Computed values

GGA-PBEsol gives polar o-HfO2 co-doped on the cation sublattice with Lu (3.12%) and Nb (3.12%) (mechanically free, single SQS configuration Hf30LuNbO64, uniform polarization flip, spacer layers turn polar and polar layers turn into spacers) (remark: not checked against measurements) an energy of the polarization-reversed state with respect to the starting state, for a fixed dopant arrangement of 0.2 meV per formula unit and a P_sp (half the switching charge along c) of 54.4 μC cm⁻².
CCSD(T)//ωB97X-D3(BJ) gives the gas-phase dissociation Al(CF3)2 → Al(CF3) + CF3 (remark: not checked against measurements) a BDE at 0 K of 1.56 eV.
r2SCAN+rVV10 predicts that the etch step Cl2(g) → 2 Cl (each on 1 Ni) (Cl2 breaking its Cl-Cl bond) on NiO(100) at zero adsorbate coverage (A = 1.38 nm² per surface cell) (remark: not checked against measurements; a spin crossing wasn't calculated; no Hubbard U; no saddle was found) has a reaction barrier with respect to the path's starting point of 0.00 eV.
rev-vdW-DF2 predicts that an ordered monolayer of the thiol C12H23F3S (R-SH → RS* + H*, R = 12,12,12-trifluorododecyl, H* on a surface anion) on bare anatase TiO2(101) slab (coverage 3.45 molecules nm⁻², 2 per surface cell) (remark: this kind of calculation missed its lab check; such changes were mostly too negative; protons moved, so the layer isn't quite the equation's product) has a Φ_coated − Φ_uncoated (step in E_vac at zero band bending) of -0.37 eV.
HSE gives a P atom occupying a Si lattice site complexed with a vacant C site in 4H-SiC (4H polytype, charge 0, spin 1/2, on the quasi-cubic site of C and the quasi-cubic site of Si, about Cs symmetry, nucleus: C with 4 Si at 1.87 to 1.89 Å, 1.89 Å from the atom with the most spin, mean of 2 alike) a smallest-magnitude principal value of the ¹³C hyperfine tensor of 15.8 MHz, an A(¹³C) principal value (second largest in magnitude) of 16.1 MHz, an A(¹³C) principal value (largest in magnitude) of 26.7 MHz and a core contribution to A_iso(¹³C) of -2.91 MHz.
ωB97M-V/SMD//B3LYP-D4 with no outer waters gives the reaction of [Cd(H2O)7]²⁺ with C3H4N2 in water to give [Cd(C3H4N2)(H2O)5]²⁺ and 2 H2O (ligand, in any protonation state: pyrazole) (remark: this method missed its lab check; the method's mean absolute error on like measurements is 8.1 log units) a lg K for complex formation at 25 °C of 2.3 and a standard free energy of reaction (ΔG°_r, 25 °C) of -13.2 kJ mol⁻¹.
r2SCAN + SOC + Boltzmann transport with a constant mean free path predicts that the strontium platinum germanide SrPtGe3 (I4mm) (r²SCAN geometry) (remark: the same calculation in r2SCAN missed its lab check) has a n_H(295 K) from the magnitude of the mean Hall coefficient of 4.56 ×10²² cm⁻³ and a Hall mobility at 295 K normalized to a 1 nm mean free path of 0.730 cm² V⁻¹ s⁻¹.
HISS predicts that a Si dangling bond (backed by three Si, a centre of the Pb family) near the interface of SiO2 on Si(110) (0.7 Å into the Si from interface 2, total charge 0, reaction: Si• + H2O → Si-OH + H) (remark: one path at one site in one model; the bonds that change differ from those named; the released atom ends up bonded, not free; the products have a lower arrangement; not checked against measurements) has an E_a,rev of 0.63 eV.
rev-vdW-DF2 predicts that NH2N* → NHN* + H* on N/Ti-terminated TiN(100) (remark: not checked against measurements) has a reaction energy with each species adsorbed separately of 0.25 eV.
transition-state theory on r2SCAN+rVV10 with PBEsol's prefactor predicts that a single Rh adatom at an A-type step on Rh(111) with Zn in every other edge site (remark: this method missed its lab check on barriers; the slab's magnetism may be an artefact; the added element's arrangement is assumed; only a scale, as the barrier is under 3 kT) has a single-path rate of terrace migration by hopping at 400 °C of 1.6e+11 s⁻¹.
r2SCAN ΔSCF on r2SCAN+rVV10 geometries gives a C atom (in a molecule with no bond to the surface; bonded to 3 H and C) of intact adsorbed Si(nPr)Cl3 on amorphous SiO2 with 4.1 OH groups/nm² (surface coverage 0.69 nm⁻²) (remark: not checked against measurements; one small patch, and a learned potential made the glass; the surface is metastable, as it has a lower form) a core-level C 1s binding-energy shift (relative to C bonded to 3 H and C in gaseous Si(nPr)Cl3) of -1.30 eV, an initial-state part of the C 1s shift (relative to C bonded to 3 H and C in gaseous Si(nPr)Cl3) of -0.31 eV and a final-state (screening) part of the C 1s shift (relative to C bonded to 3 H and C in gaseous Si(nPr)Cl3) of -0.99 eV.
HISS gives O vacancy near the amorphous SiO2/amorphous InGaZnO4 interface (6.4 Å from interface 1 in a-InGaZnO4, coordinated by 1 Ga, 1 In and 1 Zn) (remark: one site in one model; a metastable level in HSE06; the glass itself may hold the carrier; the same calculation in HSE06 missed its lab check) a (+1/0) charge transition level above the VBM of amorphous InGaZnO4 of 2.72 eV.
r2SCAN on r2SCAN+rVV10 geometries predicts that an F atom (bonded to B; one of 2 alike) of intact adsorbed BF3 on amorphous InGaZnO4 with 6.9 OH groups/nm² (surface coverage 0.86 nm⁻²) (remark: one small patch, and a learned potential made the glass; the surface is metastable, as it has a lower form; partly dissociated, with a bond stretched by over 18%; a bond of the surface opens) has a Bader charge on F in the ground state of -0.84 e, a Bader charge on F in the core-hole state, including the charge of the hole of -0.01 e, a ΔN_Bader of the adsorbate (core-hole state minus ground state, overestimates charge transfer) of 0.14 and a full span of initial-state F 1s XPS shifts within the set of like atoms (highest − lowest) of 0.32 eV.
PBE0-D3(BJ)/SMD//B3LYP-D4 gives the cleavage of the Si–N bond of the silicon nitride cluster model Si(NH2)2F-NHSiH3 by H3PO4 in aqueous solution (2 extra explicit H2O, [etchant] = 1 M, associative pathway) (remark: this method missed its lab check; probably overstates the barrier, as another protonated group would leave first; ωB97M-V's Si-N barriers are far below those from measured etch rates) a free energy of activation ΔG_act (25 °C, max. rise from reactants or any prior minimum) of 23.1 kJ mol⁻¹ and a log10 of the Eyring rate constant per bond (s⁻¹) at 25 °C and 1 M etchant of 8.7.
rev-vdW-DF2 predicts that a substitutional N atom in the top layer of Mo(111) (N does not stay on-site when relaxed) (remark: this method missed its lab check on pure metals) has a N-on-Mo defect formation energy E_f (chemical potentials: gas-phase NH3 − 3/2 H2 for N, elemental solid for Mo) of -0.34 eV and a segregation energy relative to the equivalent site 5.2 Å below the surface (negative if this site is favored) of -2.70 eV.
r²SCAN predicts that Si3Ge (P-4m2) containing 1.5×10²¹ As atoms/cm³ in place of 12.5% of the Ge atoms (long-range-ordered alloy, regularly spaced neutral dopants, constrained to the pristine r2SCAN cell, no SO coupling) (remark: the same calculation in HSE06 missed its lab check) has an optical effective mass along the c axis (undoped host, rigid bands, same electron concentration) of 0.491 m_e and an optical effective mass normal to c of the undoped host at the same electron density in the rigid-band approximation of 0.447 m_e.
CCSD(T)//ωB97X-D3(BJ) predicts that the gas-phase dissociative electron attachment e⁻ + In(NHMe) → In + NHMe⁻ (remark: not checked against measurements) has a reaction threshold energy from thermochemistry at 0 K of 2.30 eV.
r2SCAN ΔSCF on r2SCAN+rVV10 geometries gives a C atom (bonded to 3 H and F) of intact adsorbed CH3F on clean Ru(0001) surface (surface coverage 0.99 nm⁻²) (remark: its lab check passed, but had no case like this) a C 1s core-level binding energy relative to E_F (calibrated against one experimental peak) of 286.78 eV.
DD-r2SCAN gives La on Hf's site in monoclinic HfO2 (P21/c) (net spin 3 μB at charge +2 and 2 μB at charge +1) (remark: the same atoms are lower as another defect; such values missed their lab check) a ħΩ (charge +2, +2/+1 configuration coordinate) of 26 meV, a relaxation energy in charge state +1, from the equilibrium geometry of charge state +2 of 1.38 eV, a dimensionless Huang–Rhys coupling constant S for the defect relaxing in charge state +1 from its charge +2 geometry of 42, a ħΩ (charge +1, +2/+1 configuration coordinate) of 28 meV and an emission FWHM at 0 K for electron capture in charge state +2 of 0.54 eV.
HISS gives Tl on a lattice site in diamond cubic Si (Fd-3m) (M_tot = 1 μ_B at q = 0, M_tot = 0 μ_B at q = -1) (remark: such values missed their lab check) a vertical emission energy for radiative electron capture at charge state 0 of 0.93 eV and a vertical absorption energy for exciting a valence band electron to the defect at charge 0 of 0.49 eV.
ωB97M-V//PBE0-D3(BJ) gives the gas-phase reaction SiH3(OtBu) → SiH3(OH) + Me2C=CH2 (remark: not checked against measurements) a reaction enthalpy change, ΔH_rxn (298 K) of 61.5 kJ mol⁻¹, a Gibbs energy change on reaction at 298 K and 1 bar of 11 kJ mol⁻¹, a Gibbs energy change on reaction at 500 K and 1 bar of -25 kJ mol⁻¹ and a Gibbs energy change on reaction at 700 K and 1 bar of -60 kJ mol⁻¹.
ωB97M(2)//PBE0-D3(BJ) predicts that the gas-phase reaction Si(tBu)F3 → SiHF3 + Me2C=CH2 (remark: not checked against measurements) has a one-step activation enthalpy at 298 K of 351.7 kJ mol⁻¹.
r2SCAN-D4//ωB97X-D3(BJ) gives electron-impact ion-pair formation from gas-phase CHFCl2 giving CFCl2⁺ and H⁻ (remark: not checked against measurements) a reaction threshold energy from thermochemistry at 0 K of 11.41 eV.
r²SCAN predicts that an H atom (neighbours In at 1.81 Å (which has 4 O), Ga at 1.85 Å (4 O); nearest O at 2.28 and 2.51 Å) at interstitial H (charge -1; as H on metal; nearest metals In at 1.8 Å, Ga at 1.9 Å, In at 2.8 Å, In at 3.0 Å and In at 3.2 Å) in amorphous phase of In-Ga-Zn-O with 3:1:1 cation stoichiometry (remark: such values missed their lab check, which had only other elements; a learned potential made the glass; usually not the lowest form at this charge) has a C_Q (e²qQ/h) of ²H of 0.060 MHz and a quadrupolar asymmetry of 0.22.
HSE06 on r2SCAN geometries predicts that an O atom (bonded to 2 In and 1 Ga; 3.27 Å from the defect) at an O vacancy (charge +2; the missing O was bonded to 3 In and 1 Zn; nearest metals Zn at 1.9 Å, In at 1.9 Å, In at 2.6 Å, In at 2.9 Å and In at 3.0 Å) in amorphous phase of In-Ga-Zn-O with 3:1:2 cation stoichiometry (remark: such values missed their lab check; a learned potential made the glass) has a ¹⁷O C_Q of 3.90 MHz.
HSE06-D3(BJ) on r2SCAN+rVV10 geometries predicts that a 4-layer stack of InSe in AbbA BccB AbbA BaaB stacking (sites labeled bottom to top, uppercase for anions and lowercase for cations) (remark: not checked against measurements) has a change in electrostatic potential from the bottom vacuum to the top vacuum of -0.9 mV and a vertical electric polarisation P_2D (upwards taken as positive) of -0.008 pC/m.
ωB97M-V//ωB97X-D3(BJ) gives the gas-phase abstraction pathway from ZrCl4 + SiCl3 to ZrCl3 + SiCl4 (remark: this method missed its lab check on activation energies) a doublet TS enthalpy relative to isolated reactants (T = 298 K) of 20.3 kJ mol⁻¹.
PBEsol on r2SCAN geometries predicts that the model's only W atom bonded to eight W and three O in the electrode in a stack of amorphous HfO2 between W(110) electrodes with 6.2 more O per nm² (remark: atoms' shifts narrowly missed their lab check; one small model of the interface; the stack has a lower, rebuilt form) has a W 4f ΔBE (initial state, ref. mean line inside the electrode) of 0.79 eV.
r²SCAN predicts that one H atom captured by the Ti monovacancy in C1 N1 Ti2 (I41/amd) (remark: not checked against measurements) has a log10 of the vacancy-to-host-atom ratio at which half of the hydrogen is trapped at 100 °C of -26.7, a log10 of the vacancy-to-host-atom ratio at which half of the hydrogen is trapped at 400 °C of -14.9 and a log10 of the vacancy-to-host-atom ratio at which half of the hydrogen is trapped at 800 °C of -9.5.
HSE06 on r2SCAN geometries predicts that a Zn atom (neighbours O at 1.92, 1.92 and 2.00 Å; nearest metal Ga at 2.68 Å; 1.82 Å from the defect) at an O vacancy (charge +1; the missing O was bonded to 1 Ga and 2 Zn; nearest metals Ga at 1.6 Å, Zn at 1.8 Å, Zn at 2.3 Å, Ga at 3.1 Å and Ga at 3.5 Å) in a-Ga-Zn-O (cation ratio Ga:Zn = 1:1) (remark: a learned potential made the glass; this form is never the stable one in HSE06) has a s-projected atomic spin population (PAW sphere) of 0.021 electrons, an α minus β p-electron population in the atom's PAW sphere of 0.042 electrons and a local d spin magnetization in the PAW sphere of 0.018 electrons.
detailed balance with unit sticking on r2SCAN+rVV10//rev-vdW-DF2 gives PF3 on the Si-terminated (111) surface of CoSi2 (remark: the same calculation in rev-vdW-DF2 missed its lab check on binding energies) a log10(k_des/s⁻¹) at 200 °C of -0.1, a log10(k_des/s⁻¹) at 300 °C of 2.8 and a log10(k_des/s⁻¹) at 400 °C of 4.9.
r2SCAN on HSE06 geometries predicts that a vacant O site complexed with a vacant O site in monoclinic ZrO2 (P21/c) (charge -1, spin 1/2, on the O site with 4 Zr at a mean 2.21 Å and the O site with 4 Zr at a mean 2.21 Å, about Ci symmetry, nucleus: Zr with 6 O at 2.05 to 2.29 Å, 3.36 Å from the atom with the most spin, mean of 2 alike) (remark: hardly checked against measurements for such a metal; the orbital term is left out, and may be large; the isotropic part lacks core polarization; in a test radical the isotropic part was over 25% off the all-electron value) has an axial hyperfine parameter b of ⁹¹Zr (defined by A∥ = a + 2b) of -3.44 MHz.